{"compound": "Zr-Cu-Sn compound Zr5CuSn3", "space_group": "P63/mcm", "system": "DFT-r2SCAN optimised crystal structure", "method": "r²SCAN", "Fermi velocity averaged over the Fermi surface [×10⁵ m/s]": 2.86}
{"compound": "amorphous SiO2 surface with an OH density of 4.1 nm⁻²", "system": "reaction O-H* + Hf(NMe2)4 → O-Hf(NMe2)3* + HNMe2 (Hf(NMe2)4 = tetrakis(dimethylamido)hafnium) at a full inhibitor layer of pivalic acid (bound by tBuCOOH + OH* → C5H9O2* + H2O; 2.8 per nm²), 1.45 nm² supercell, gas pressure 10 Pa", "method": "transition-state theory on r2SCAN+rVV10", "remark": "not checked against measurements; an unconfirmed saddle; one patch of a glass that a learned potential made; the slab has a lower form; with estimated vibrations", "Arrhenius activation energy referenced to the adsorbed state at 250 °C [eV]": 0.48, "log10 of the prefactor of the reaction from the adsorbed state in s⁻¹ at 250 °C": 7.8, "log10 of the forward rate constant from the adsorbed state (s⁻¹) at 250 °C": 3.1, "decadic logarithm of the reverse reaction rate constant, k in s⁻¹, at 250 °C": 9.3, "lg of the reactive collision probability at the surface at 250 °C": -10.1}
{"compound": "Si(100)-(2×1), with one H on each dimer atom", "system": "band of the Si-N stretch of N bonded to two C and Si (mixed with the motion of the slab's own bonds; one mode per cell) at the reacting site after the step Si-H* + Hf(NEtMe)4 → Si-NEtMe* + HfH(NEtMe)3, 1.2 nm² cell", "method": "rev-vdW-DF2", "remark": "the product may have lower forms", "mean length of the bonds involved in the stretch [Å]": 1.745}
{"compound": "amorphous Si3N4 with 4.3 NH2 and 4.3 NH per nm², carrying the product of N-H* + Mo(NtBu)2(NMe2)2 → N-Mo(NtBu)2(NMe2)* + HNMe2", "system": "reaction Mo(NtBu)2(NMe2)* + H2 → MoH(NtBu)(NHtBu)(NMe2)*, 2.33 nm² supercell, gas pressure 10 Pa", "method": "transition-state theory on optB88-vdW//r2SCAN+rVV10", "remark": "not checked against measurements; its edge-sharing tetrahedra may be unusually reactive; one patch of a glass that a learned potential made; the slab has a lower form; with estimated vibrations", "log10 of the forward rate constant from the adsorbed state (s⁻¹) at 250 °C": -2.4}
{"compound": "surface reaction CHCCHC_ads → CCHCC_ads + H_ads on single-crystal Ru(10-15)", "method": "r2SCAN+rVV10//rev-vdW-DF2", "remark": "not checked against measurements", "energy of reaction with all species adsorbed separately [eV]": -0.13}
{"compound": "hydroxylated wurtzite ZnO(0001) with 5.6 bridging OH per nm², after adsorbing 0.9 HF per nm²", "system": "1.08 nm² supercell", "method": "r2SCAN+rVV10", "remark": "a rebuilt layer, which a real surface needn't reach; the polar slab has an unscreened field", "mean atoms-in-molecules (AIM) charge by Bader partitioning for added F with Zn coordination number 3 [e]": -0.80, "average F–Zn bond length of added F bonded to 3 Zn [Å]": 2.166}
{"compound": "IrAl", "space_group": "Pm-3m", "system": "free-standing 3.03 nm thick (111) film, 35 atomic layers, both faces Al-terminated, 300 K, current along [10-1], by projection on atomic spheres", "method": "r²SCAN", "ballistic conductance projected onto layer 19 from the top (Al), normalised to the total [%]": 0.2, "ballistic conductance projected onto layer 20 from the top (Ir), normalised to the total [%]": 4.9, "ballistic conductance projected onto layer 21 from the top (Al), normalised to the total [%]": 0.2, "ballistic conductance projected onto layer 22 from the top (Ir), normalised to the total [%]": 4.4, "ballistic conductance projected onto layer 23 from the top (Al), normalised to the total [%]": 0.1, "ballistic conductance projected onto layer 24 from the top (Ir), normalised to the total [%]": 4.0}
{"compound": "orthorhombic Pca2_1 HfO2:Zr with Zr on 50% of cation sites and the dopants put into adjacent cation planes in turn, the planes normal to the polar phase's c axis", "system": "Hf16Zr16O64 cell at its equilibrium lattice parameters", "method": "r2SCAN+rVV10", "effective coordination number of zirconium": 6.8, "mean bond length at Zr sites [Å]": 2.145, "effective coordination number of hafnium": 6.8, "mean bond length at Hf sites [Å]": 2.134, "effective coordination number of oxygen": 3.4, "mean bond length at O sites [Å]": 2.138}
{"compound": "additional Br adatom on Mo(110) already carrying 6.2 Br atoms/nm²", "system": "supercell area of 1.12 nm²", "method": "RPBE//rev-vdW-DF2", "remark": "the same calculation in rev-vdW-DF2 missed its lab check on clean surfaces", "adsorption energy E_ads (negative = bound) [eV]": -2.98, "adsorption energy difference from the bare surface (positive if weaker) [eV]": 0.47}
{"compound": "bare α-Al2O3 (0001) substrate", "system": "F atom (bonded to Xe, and to Al of the surface) of intact adsorbed XeF2, surface concentration Γ = 0.73 nm⁻²", "method": "HSE06 ΔSCF on r2SCAN+rVV10 geometries", "remark": "not checked against measurements; at best metastable, as a reacted form is lower; less sure, as electrons probably drifted into a level that the hole pulls down", "F 1s core-electron binding energy shift (ΔCEBE) relative to F bound to Xe in an isolated XeF2 molecule [eV]": -0.27}
{"compound": "low-density non-crystalline InGaZnO4 (mass density 4.75 g/cm³)", "system": "O atom (bonded to 3 In and 1 Zn; 2.37 Å from the defect) at interstitial H (charge -1; as H on metal; nearest metals Zn at 1.7 Å, In at 2.2 Å, In at 2.2 Å, Ga at 2.9 Å and In at 3.3 Å)", "method": "r²SCAN", "remark": "such values missed their lab check; a learned potential made the glass; usually not the lowest form at this charge; includes a lasting rearrangement of the glass; the sign means little, as η is near 1", "¹⁷O quadrupolar coupling constant C_Q [MHz]": -2.28, "asymmetry parameter η of the electric field gradient tensor": 0.91}
{"compound": "orthorhombic (Pca2_1) HfO2(001) ferroelectric capacitor with Au(111) electrodes at zero bias", "system": "8 cation planes thick, fcc Au strained to fit the film, abrupt single-domain model, polarization counted from cubic fluorite, planes counted from the interface that the polarization points away from", "method": "r2SCAN+rVV10", "remark": "not checked against measurements; an electrode reconstructed", "layer-resolved density of states at EF for cation layer 7 [per eV per cation]": 0.0031, "layer-resolved density of states at EF for cation layer 8 [per eV per cation]": 0.057}
{"compound": "beta-Ga2O3", "space_group": "C2/m", "system": "oxygen–gallium divacancy, charge -1, on the Ga site with 4 O at 1.84 to 1.87 Å, the Ga site with 4 O at 1.84 to 1.87 Å, the O site with 3 Ga at 1.84 to 1.94 Å and the Ga site with 4 O at 1.84 to 1.87 Å, atom: Ga with 6 O at 1.93 to 2.03 Å, part of the defect", "method": "PBEsol ΔSCF on r2SCAN geometries", "remark": "such values missed their lab check, which had only other elements", "ΔEB(Ga 2p) relative to the perfect-crystal Ga site average [eV]": -0.62}
{"compound": "reaction Mo(N(CH3)2)2(NH)* → Mo(HN(CH3)2)(N(CH3)2)N* on Mo/N-terminated β-Mo2N(001)", "method": "harmonic transition-state theory on optB88-vdW//rev-vdW-DF2", "remark": "the same calculation in rev-vdW-DF2 missed its lab check on barriers", "lg(k_fwd/s⁻¹) at 200 °C": -0.5, "lg(k_fwd/s⁻¹) at 300 °C": 2.2, "lg(k_fwd/s⁻¹) at 400 °C": 4.1, "base-10 logarithm of the reverse reaction rate constant in s⁻¹ at 300 °C": 5.2}
{"compound": "amorphous indium gallium oxide with an atomic In:Ga ratio of 1:1", "system": "O atom (bonded to 2 In and 1 Ga; 3.97 Å from the defect) at an O vacancy holding two H (charge +2; as one H on metal and a hydroxyl; the missing O was bonded to 2 In and 1 Ga; nearest metals Ga at 1.9 Å, In at 2.3 Å, In at 2.3 Å, Ga at 3.6 Å and In at 3.7 Å)", "method": "r²SCAN", "remark": "such values missed their lab check; a learned potential made the glass", "¹⁷O quadrupolar coupling constant C_Q [MHz]": 4.69, "asymmetry parameter η of the electric field gradient tensor": 0.79}
{"compound": "baddeleyite (ZrO2)", "system": "nickel substituting for zirconium", "method": "HSE", "remark": "less sure for a partly filled d or f shell; a charge may not be stable; the host's gap may be too narrow; this method missed its lab check", "E(2-/3-) - E_VBM [eV]": 5.19, "E_CBM - E(2-/3-) [eV]": 0.08}
{"compound": "the reaction CH3CH2CH2C* → CH3CH2CHC* + H* on W(110)", "method": "r2SCAN+rVV10//rev-vdW-DF2", "remark": "the same calculation in rev-vdW-DF2 missed its lab check", "energy barrier for the surface reaction from the adsorbed initial state [eV]": 0.45}
{"compound": "gaseous MoCl4I⁺", "system": "singlet, cation of: tetrachloroiodomolybdenum", "method": "PBE0-D3(BJ)//ωB97X-D3(BJ)", "remark": "a ground state's spin is unsure", "relative electronic energy of the triplet (singlet = 0) [eV]": 0.24}
{"compound": "C2H2* dissociation to 2 CH* on the Al termination of Al3Ta(110)", "method": "rev-vdW-DF2", "remark": "not checked against measurements", "energy of reaction with all species adsorbed separately [eV]": 0.13}
{"compound": "phosphorus at the Σ9 (114)[1-10] symmetric tilt grain boundary in fcc iridium", "system": "solute coverage of one atom per 1.25 nm²", "method": "r²SCAN", "remark": "not checked against measurements; the parted cell's thin grains changed as it relaxed", "energy change on moving the solute from a substitutional site in bulk Ir to the free-surface site where cleavage leaves it [eV]": -3.18}
{"compound": "AbBcA BaCcB-stacked α-In2Se3 bilayer with the fourfold-coordinated sides facing outward", "system": "P⊥ = 0.5 GPa, sites bottom → top, anions uppercase", "method": "optB86b-vdW", "remark": "not checked against measurements; a layer's own planes slip at some shifts, so it may keep its form only by symmetry", "absolute VBM position (referenced to the vacuum above) [eV]": -5.163, "CBM energy referenced to the top-surface vacuum level [eV]": -4.665}
{"compound": "wurtzite-type AlN with indium substituted on 16.7% of the cation sites", "system": "0 GPa, Al40In8N48 quasirandom supercell, single configuration", "method": "HSE", "static dielectric constant perpendicular to c at fixed strain": 8.31, "low-frequency dielectric constant for E ∥ c, clamped cell": 9.69}
{"compound": "baddeleyite-type HfO2", "system": "nickel substituting for hafnium, spin-polarized, total moment 2 μB at charge state -2 and 1 μB at charge state -3", "method": "HISS", "remark": "a lower electronic state was found; the host also self-traps holes; such values missed their lab check", "vertical emission energy for radiative hole capture at charge state -3 [eV]": 4.44}
{"compound": "the aqueous cleavage of the Si-N bond of SiF3-NHSiH3 (a cluster model of silicon nitride) by HF2⁻ with NH4⁺", "system": "3 further explicit waters, etchant at 1 mol/L, its parts already together, associative path", "method": "LC-ωPBE-D3(BJ)/SMD//B3LYP-D4", "remark": "this method missed its lab check; the vibrations don't confirm a saddle", "Gibbs free energy of the first transition state (Si-F bond formation) relative to the separated reactants at 25 °C [kJ mol⁻¹]": 27.6}
{"compound": "O interstitial in amorphous In-Ga-Zn-O (In:Ga:Zn = 3:1:1)", "system": "at a site where it rests at charge 0 as a peroxide ion, with O bonded to In at 2.16 Å, In at 2.19 Å, and O bonded to In at 2.16 Å, In at 2.19 Å, Zn at 2.48 Å, Fermi level at the conduction band minimum, against ½O2", "method": "HISS", "remark": "a learned potential made the glass; not checked against measurements, and a related check on crystals missed; one site in one model", "E_f (q = 0) [eV]": 0.75, "E_f (q = -2) [eV]": -1.16}
{"compound": "reaction Nb(Cp)* → Nb* + (Cp)* on Si-terminated NbSi2(10-12)", "method": "harmonic transition-state theory on optB88-vdW//rev-vdW-DF2", "remark": "the same calculation in rev-vdW-DF2 missed its lab check on barriers; a much lower path may exist; DFT didn't follow the whole path", "lg(k_fwd/s⁻¹) at 200 °C": -18.6, "lg(k_fwd/s⁻¹) at 300 °C": -13.1, "lg(k_fwd/s⁻¹) at 400 °C": -9.2}
{"compound": "amorphous InGaZnO_x (In/Ga/Zn molar ratio 2/1/3)", "system": "O atom (bonded to 2 Ga and 1 Zn at 1.82 to 2.02 Å), pristine structure from quench run 1", "method": "LAK on r2SCAN geometries", "remark": "such values missed their lab check; a learned potential made the glass", "¹⁷O quadrupolar coupling constant C_Q [MHz]": 4.51}
{"compound": "3R-MoS2", "space_group": "R3m", "system": "sodium at an interstitial site, Δμi = 0 for all elements, relative to the elemental phases", "method": "HSE", "remark": "a lower state may be missing; not checked against measurements", "formation energy ΔEf with the Fermi level at the center of the bandgap [eV]": -0.26, "energetically most favorable charge state, Fermi level halfway between VBM and CBM [e]": 1, "formation energy at the VBM for charge state +1 [eV]": -0.93}
{"compound": "one H atom on free-standing monolayer h-BN with a divacancy", "method": "RPBE-D3(0) on r2SCAN+rVV10 geometries", "remark": "barely checked against measurements", "adsorption energy E_ads at the most favourable site (referenced to the free atom, positive means bound) [eV]": 4.41, "energy relative to ½ H2 (at its deepest site) [eV]": -2.13, "energy relative to an adatom on the pristine sheet (at its deepest site) [eV]": -4.36}
{"compound": "the reaction HCOO* → CO2* + H* on Rh(111) precovered with 11.9 F per nm²", "system": "1.01 nm² cell", "method": "RPBE//rev-vdW-DF2", "remark": "not checked against measurements", "energy of reaction with all species adsorbed separately [eV]": -0.91}
{"compound": "amorphous InGaZnO_x (In/Ga/Zn molar ratio 2/3/1)", "system": "O atom (bonded to 3 Ga; 2.77 Å from the defect) at an O vacancy (charge 0; the missing O was bonded to 1 In and 2 Ga; nearest metals Ga at 1.5 Å, Ga at 1.5 Å, In at 2.3 Å, Ga at 2.7 Å and Ga at 3.5 Å)", "method": "r²SCAN", "remark": "not checked against measurements; a learned potential made the glass; with the core hole its sign may differ", "O 1s binding energy shift in the initial-state approximation, relative to the O mean in the pristine film [eV]": 0.23, "initial-state oxygen 1s core-electron binding energy minus that of the same atom without the defect [eV]": -0.06}
{"compound": "Ga on Ta's site in amorphous Ta4N5", "system": "mean over sites", "method": "RPBE on r2SCAN geometries", "remark": "not checked against measurements; a learned potential made the glass; only 2 sites gave a value; sites were chosen for an easy hop of the host's atom", "defect-pair binding energy with a neighbouring V_Ta (positive: attractive, negative: repulsive) [eV]": 0.15, "barrier to jump into a neighbouring Ta vacancy [eV]": 0.42}